| Compound | Symmetry | Functional | Result |
|---|---|---|---|
| Mn₂SiB₂ | Cmmm | r2SCAN meta-GGA | EFG tensor eigenvalue Vzz for B -0.47 ×10²¹ V/m²; B quadrupolar asymmetry parameter ηQ 0.63; B NQCC (absolute value) 0.456 MHz; maximum boron nuclear quadrupole resonance (NQR) frequency 0.243 MHz |
| Y-Co-Al compound YCoAl₂ | Cmcm | r2SCAN meta-GGA | EFG tensor eigenvalue Vzz for Y -8.44 ×10²¹ V/m²; Y quadrupolar asymmetry parameter ηQ 0.64; EFG tensor eigenvalue Vzz for Co 1.40 ×10²¹ V/m²; Co quadrupolar asymmetry parameter ηQ 0.81; Co NQCC (absolute value) 14.2 MHz; maximum cobalt nuclear quadrupole resonance (NQR) frequency 2.83 MHz |
| Zn-Ga-Bi compound Zn₂Ga₂Bi | I4/mmm | r2SCAN meta-GGA | EFG tensor eigenvalue Vzz for Zn -3.62 ×10²¹ V/m²; Zn quadrupolar asymmetry parameter ηQ 0.00; Zn NQCC (absolute value) 10.7 MHz; maximum zinc nuclear quadrupole resonance (NQR) frequency 3.20 MHz; EFG tensor eigenvalue Vzz for Ga 1.11 ×10²¹ V/m²; Ga quadrupolar asymmetry parameter ηQ 0.00 |
| Ba₂BN₂Cl | I4₁32 | r2SCAN meta-GGA | EFG tensor eigenvalue Vzz for B -3.40 ×10²¹ V/m²; B quadrupolar asymmetry parameter ηQ 0.02; B NQCC (absolute value) 3.33 MHz; maximum boron nuclear quadrupole resonance (NQR) frequency 1.67 MHz; EFG tensor eigenvalue Vzz for N 1.37 ×10²¹ V/m²; N quadrupolar asymmetry parameter ηQ 0.90 |
| RbGeSbSe₃ | P2₁/m | r²SCAN+rVV10 | EFG tensor eigenvalue Vzz for Rb -3.24 ×10²¹ V/m²; Rb quadrupolar asymmetry parameter ηQ 0.92; Rb NQCC (absolute value) 10.5 MHz; maximum rubidium nuclear quadrupole resonance (NQR) frequency 5.93 MHz; EFG tensor eigenvalue Vzz for Ge -8.16 ×10²¹ V/m²; Ge quadrupolar asymmetry parameter ηQ 0.18 |
| Cu₂Fe₅(PO₄)₆ | P-1 | r²SCAN+U | EFG tensor eigenvalue Vzz for Cu -17.3 ×10²¹ V/m²; Cu quadrupolar asymmetry parameter ηQ 0.52; Cu NQCC (absolute value) 92.1 MHz; maximum copper nuclear quadrupole resonance (NQR) frequency 48.1 MHz |
| silver lead chloride AgPb₂Cl₅ | C2/c | r²SCAN+rVV10 | EFG tensor eigenvalue Vzz for Ag -2.70 ×10²¹ V/m²; Ag quadrupolar asymmetry parameter ηQ 0.73; EFG tensor eigenvalue Vzz for Pb 5.73 ×10²¹ V/m²; Pb quadrupolar asymmetry parameter ηQ 0.34 |
| Cu-Zn-Ga compound Cu₃Zn₂Ga | Cmmm | r2SCAN meta-GGA | EFG tensor eigenvalue Vzz for Zn -0.53 ×10²¹ V/m²; Zn quadrupolar asymmetry parameter ηQ 0.15; Zn NQCC (absolute value) 1.55 MHz; maximum zinc nuclear quadrupole resonance (NQR) frequency 0.464 MHz; EFG tensor eigenvalue Vzz for Ga 1.83 ×10²¹ V/m²; Ga quadrupolar asymmetry parameter ηQ 0.13 |
| lanthanum yttrium aluminum carbide LaY₂AlC | P4/mmm | r2SCAN meta-GGA | EFG tensor eigenvalue Vzz for La -28.8 ×10²¹ V/m²; La quadrupolar asymmetry parameter ηQ 0.00; La NQCC (absolute value) 143 MHz; maximum lanthanum nuclear quadrupole resonance (NQR) frequency 30.7 MHz; EFG tensor eigenvalue Vzz for Y -23.1 ×10²¹ V/m²; Y quadrupolar asymmetry parameter ηQ 0.07 |
| RuOF₃ | P2₁2₁2₁ | r2SCAN meta-GGA | EFG tensor eigenvalue Vzz for Ru -9.63 ×10²¹ V/m²; Ru quadrupolar asymmetry parameter ηQ 0.79; Ru NQCC (absolute value) 107 MHz; maximum ruthenium nuclear quadrupole resonance (NQR) frequency 29.3 MHz; EFG tensor eigenvalue Vzz for O -7.71 ×10²¹ V/m²; O quadrupolar asymmetry parameter ηQ 0.86 |
| Sc-Zr compound ScZr₂ | C2/c | r2SCAN meta-GGA | EFG tensor eigenvalue Vzz for Sc 2.29 ×10²¹ V/m²; Sc quadrupolar asymmetry parameter ηQ 0.19; Sc NQCC (absolute value) 12.2 MHz; maximum scandium nuclear quadrupole resonance (NQR) frequency 2.60 MHz; EFG tensor eigenvalue Vzz for Zr 5.07 ×10²¹ V/m²; Zr quadrupolar asymmetry parameter ηQ 0.12 |
| Sr4NiCoFe2O12 | Cm | r²SCAN+U | EFG tensor eigenvalue Vzz for Ni 0.33 ×10²¹ V/m²; Ni quadrupolar asymmetry parameter ηQ 0.12; Ni NQCC (absolute value) 1.29 MHz; maximum nickel nuclear quadrupole resonance (NQR) frequency 0.647 MHz; EFG tensor eigenvalue Vzz for Co 10.5 ×10²¹ V/m²; Co quadrupolar asymmetry parameter ηQ 0.02 |
| NaFe(TeO₃)₂ | Pbca | r²SCAN+U | EFG tensor eigenvalue Vzz for Na 1.12 ×10²¹ V/m²; Na quadrupolar asymmetry parameter ηQ 0.81; Na NQCC (absolute value) 2.83 MHz; maximum sodium nuclear quadrupole resonance (NQR) frequency 1.56 MHz; EFG tensor eigenvalue Vzz for Fe -2.83 ×10²¹ V/m²; Fe quadrupolar asymmetry parameter ηQ 0.49 |
| palladium indium antimonide Pd₂InSb | P-6m2 | r2SCAN meta-GGA | EFG tensor eigenvalue Vzz for Pd -7.44 ×10²¹ V/m²; Pd quadrupolar asymmetry parameter ηQ 0.00; Pd NQCC (absolute value) 119 MHz; maximum palladium nuclear quadrupole resonance (NQR) frequency 35.6 MHz; EFG tensor eigenvalue Vzz for In 8.71 ×10²¹ V/m²; In quadrupolar asymmetry parameter ηQ 0.00 |
| La3MnN5 | I4/mcm | r2SCAN meta-GGA | EFG tensor eigenvalue Vzz for Mn 1.02 ×10²¹ V/m²; Mn quadrupolar asymmetry parameter ηQ 0.00; Mn NQCC (absolute value) 8.14 MHz; maximum manganese nuclear quadrupole resonance (NQR) frequency 2.44 MHz |
| manganese titanium sulfide MnTi₂S₆ | P-3m1 | r²SCAN+rVV10 | EFG tensor eigenvalue Vzz for Mn 0.39 ×10²¹ V/m²; Mn quadrupolar asymmetry parameter ηQ 0.00; Mn NQCC (absolute value) 3.14 MHz; maximum manganese nuclear quadrupole resonance (NQR) frequency 0.943 MHz; EFG tensor eigenvalue Vzz for Ti -1.85 ×10²¹ V/m²; Ti quadrupolar asymmetry parameter ηQ 0.00 |
| K3Sc2VSe6 | C2/m | r²SCAN+rVV10 | EFG tensor eigenvalue Vzz for Sc 0.30 ×10²¹ V/m²; Sc quadrupolar asymmetry parameter ηQ 0.07; Sc NQCC (absolute value) 1.59 MHz; maximum scandium nuclear quadrupole resonance (NQR) frequency 0.340 MHz; EFG tensor eigenvalue Vzz for V 7.16 ×10²¹ V/m²; V quadrupolar asymmetry parameter ηQ 0.05 |
| Sc₄GeCAs | I4mm | r2SCAN meta-GGA | EFG tensor eigenvalue Vzz for As -6.80 ×10²¹ V/m²; As quadrupolar asymmetry parameter ηQ 0.00; As NQCC (absolute value) 51.1 MHz; maximum arsenic nuclear quadrupole resonance (NQR) frequency 25.6 MHz |
| calcium protactinium uranium sulfide CaPaUS₆ | P-31c | r²SCAN+rVV10 | EFG tensor eigenvalue Vzz for Ca 0.50 ×10²¹ V/m²; Ca quadrupolar asymmetry parameter ηQ 0.00; Ca NQCC (absolute value) 0.495 MHz; maximum calcium nuclear quadrupole resonance (NQR) frequency 0.106 MHz; EFG tensor eigenvalue Vzz for S 0.66 ×10²¹ V/m²; S quadrupolar asymmetry parameter ηQ 0.73 |
| W-Co-Pt compound WCoPt₆ | C2/m | r2SCAN meta-GGA | EFG tensor eigenvalue Vzz for W -2.02 ×10²¹ V/m²; W quadrupolar asymmetry parameter ηQ 0.69; EFG tensor eigenvalue Vzz for Co -3.46 ×10²¹ V/m²; Co quadrupolar asymmetry parameter ηQ 0.62; Co NQCC (absolute value) 35.1 MHz; maximum cobalt nuclear quadrupole resonance (NQR) frequency 7.22 MHz |
| cerium tin iodide CeSn₂I₈ | C2/m | r²SCAN+rVV10 | EFG tensor eigenvalue Vzz for Sn -20.5 ×10²¹ V/m²; Sn quadrupolar asymmetry parameter ηQ 0.49 |
| MgZr2Cu | P4mm | r2SCAN meta-GGA | EFG tensor eigenvalue Vzz for Mg -0.64 ×10²¹ V/m²; Mg quadrupolar asymmetry parameter ηQ 0.00; Mg NQCC (absolute value) 3.10 MHz; maximum magnesium nuclear quadrupole resonance (NQR) frequency 0.930 MHz; EFG tensor eigenvalue Vzz for Cu -1.22 ×10²¹ V/m²; Cu quadrupolar asymmetry parameter ηQ 0.00 |
| dysprosium nickel phosphide DyNi₄P₂ | P4₂/mnm | r2SCAN meta-GGA | EFG tensor eigenvalue Vzz for Ni -1.59 ×10²¹ V/m²; Ni quadrupolar asymmetry parameter ηQ 0.22; Ni NQCC (absolute value) 6.23 MHz; maximum nickel nuclear quadrupole resonance (NQR) frequency 3.14 MHz; EFG tensor eigenvalue Vzz for P 2.54 ×10²¹ V/m²; P quadrupolar asymmetry parameter ηQ 0.74 |
| Cr2Rh8Pt | C2/m | r2SCAN meta-GGA | EFG tensor eigenvalue Vzz for Cr -0.73 ×10²¹ V/m²; Cr quadrupolar asymmetry parameter ηQ 0.83; Cr NQCC (absolute value) 2.65 MHz; maximum chromium nuclear quadrupole resonance (NQR) frequency 1.47 MHz |
| Li₂PtPoO₆ | Pnn2 | r2SCAN meta-GGA | EFG tensor eigenvalue Vzz for Po 10.4 ×10²¹ V/m²; Po quadrupolar asymmetry parameter ηQ 0.71 |
| lanthanum platinum antimonide LaPt₃Sb | I4mm | r2SCAN meta-GGA | EFG tensor eigenvalue Vzz for La 5.42 ×10²¹ V/m²; La quadrupolar asymmetry parameter ηQ 0.00; La NQCC (absolute value) 27.0 MHz; maximum lanthanum nuclear quadrupole resonance (NQR) frequency 5.79 MHz; EFG tensor eigenvalue Vzz for Sb -4.70 ×10²¹ V/m²; Sb quadrupolar asymmetry parameter ηQ 0.00 |
| TiGe₂O₆ | C2/c | r2SCAN meta-GGA | EFG tensor eigenvalue Vzz for Ti -2.68 ×10²¹ V/m²; Ti quadrupolar asymmetry parameter ηQ 0.71; Ti NQCC (absolute value) 16.0 MHz; maximum titanium nuclear quadrupole resonance (NQR) frequency 3.24 MHz; EFG tensor eigenvalue Vzz for Ge 3.01 ×10²¹ V/m²; Ge quadrupolar asymmetry parameter ηQ 0.49 |
| Nb-Fe-Ru-Zn compound NbFeRuZn | I-4m2 | r2SCAN meta-GGA | EFG tensor eigenvalue Vzz for Ru 1.78 ×10²¹ V/m²; Ru quadrupolar asymmetry parameter ηQ 0.00; Ru NQCC (absolute value) 19.8 MHz; maximum ruthenium nuclear quadrupole resonance (NQR) frequency 5.95 MHz; EFG tensor eigenvalue Vzz for Zn 0.09 ×10²¹ V/m²; Zn quadrupolar asymmetry parameter ηQ 0.00 |
| La-Pd-Ga compound La₄PdGa₁₂ | Im-3m | r2SCAN meta-GGA | EFG tensor eigenvalue Vzz for La 6.43 ×10²¹ V/m²; La quadrupolar asymmetry parameter ηQ 0.00; La NQCC (absolute value) 32.0 MHz; maximum lanthanum nuclear quadrupole resonance (NQR) frequency 6.86 MHz; EFG tensor eigenvalue Vzz for Pd 0.00 ×10²¹ V/m² |
| CaAgZn2Ga2 | P-3m1 | r2SCAN meta-GGA | EFG tensor eigenvalue Vzz for Zn 2.68 ×10²¹ V/m²; Zn quadrupolar asymmetry parameter ηQ 0.00; Zn NQCC (absolute value) 7.89 MHz; maximum zinc nuclear quadrupole resonance (NQR) frequency 2.37 MHz; EFG tensor eigenvalue Vzz for Ga 4.98 ×10²¹ V/m²; Ga quadrupolar asymmetry parameter ηQ 0.00 |
| potassium sodium aluminum fluoride K₃Na₂AlF₉ | P-3m1 | r2SCAN meta-GGA | EFG tensor eigenvalue Vzz for Na -0.34 ×10²¹ V/m²; Na quadrupolar asymmetry parameter ηQ 0.00; Na NQCC (absolute value) 0.848 MHz; maximum sodium nuclear quadrupole resonance (NQR) frequency 0.424 MHz; EFG tensor eigenvalue Vzz for Al -0.01 ×10²¹ V/m² |
| Pr-Mg-Sn compound PrMgSn | I4/mmm | r2SCAN meta-GGA | EFG tensor eigenvalue Vzz for Mg -0.38 ×10²¹ V/m²; Mg quadrupolar asymmetry parameter ηQ 0.97; Mg NQCC (absolute value) 1.83 MHz; maximum magnesium nuclear quadrupole resonance (NQR) frequency 0.485 MHz; EFG tensor eigenvalue Vzz for Sn 6.88 ×10²¹ V/m²; Sn quadrupolar asymmetry parameter ηQ 0.00 |